monoclinic ZrO2 in P21/c, Cl on O's site, charge +2, spin 1/2, on the O site with 3 Zr at a mean 2.09 Å, about C1 symmetry, nucleus: Cl with 2 O at 2.40 to 2.60 Å and 4 Zr at 2.45 to 2.95 Å, part of the defect, 2.4 Å from the atom with the most spin
functional: DD-PBE0 on HSE06 geometries
remark: this charge is never the stable one
³⁵Cl quadrupole coupling constant: -19.5 MHz
N↑ − N↓ in the atom's Voronoi cell: 0.166 electrons

α-Al2O3 in R-3c, Cl on O's site next to a vacancy of Al, charge +1, spin 1/2, about C1 symmetry, nucleus: Cl with 1 O at 1.67 Å and 2 Al at 2.55 to 2.57 Å, part of the defect, 2.26 Å from the atom with the most spin
functional: HSE06
remark: the ground state is unsure
³⁵Cl quadrupole coupling constant: -105 MHz
asymmetry of the EFG tensor: 0.31
N↑ − N↓ in the atom's Voronoi cell: 0.177 electrons
atomic s spin population ρs (PAW sphere): 0.012 electrons
integrated p spin density inside the atomic PAW sphere: 0.147 electrons
Nd↑ − Nd↓ in the atom's PAW sphere: 0.004 electrons

4H-SiC, Cl–H complex (Cl_{C}–H_{i}), 4H polytype, charge -1, spin 1/2, on the hexagonal site of C, about C1 symmetry, nucleus: Cl with 3 Si at 2.15 to 2.47 Å, part of the defect, 2.47 Å from the atom with the most spin
functional: DD-PBE0 on HSE06 geometries
³⁵Cl quadrupole coupling constant: -18.8 MHz
N↑ − N↓ in the atom's Voronoi cell: 0.020 electrons